{"formula": "CeLaO2", "sg": "R-3m", "case": "Lu_{La} center, 1 in every 7 substituted", "xc": "r2SCAN", "lattice constant a [Å]": 3.554, "lattice constant c [Å]": 17.39, "mean distance from the doped site to its 6 nearest neighbours [Å]": 2.313, "change in volume per atom [%]": -1.807}
{"formula": "PdSnS", "sg": "Pca2_1", "xc": "PET-MAD-S 1.6 (machine-learned potential)", "lowest optical phonon at the zone centre (negative if imaginary) [cm⁻¹]": 83.05}